Simulation summary

We ran r2SCAN+rVV10 on Bi4As2S3 (P-3m1) and found that its B_0 is 39 GPa.
When the hafnium titanium zinc nitride HfTiZnN (P6_3mc) is calculated with r2SCAN, the average volume per atom is 14.3 A^3/atom.
We ran r2SCAN on the Er-Pd-In compound Er2Pd3In (P-3m1) and found that its average volume per atom is 19.4 A^3/atom.
We ran the study of a defect in DD-RSH-CAM (in r2SCAN+rVV10's lattice) on tellurium on the mercury site (TeHg) in ordered Mg0.25Hg0.75Te (P-43m) and found that its donor level below the CBM (DD-RSH-CAM) is 0.56 eV and its DD-RSH-CAM depth of the defect's deepest level from the nearer band edge is 0.43 eV.
When the (012) surface of Sm-Pd-Cu compound Sm2Pd5Cu5 (Pmmm) is calculated with r2SCAN, the surface energy is 1.59 J/m².
We ran r2SCAN on B2 YAg and found that its theoretical density is 6.86 g/cm3, its energy relative to the most stable decomposition products is -43 meV per atom, its cohesive energy (E_coh) is 3.82 eV/atom and its electronic DOS g(E_F) is 0.56 per eV per atom.
We ran r2SCAN on the (131) surface of manganese aluminum germanide Mn3Al2Ge (Cmmm) and found that its work function Φ is 4.54 eV.
We ran r2SCAN on MnIr2Al4 (R-3m) and found that its magnetic moment per atom is 0.48 μB per atom.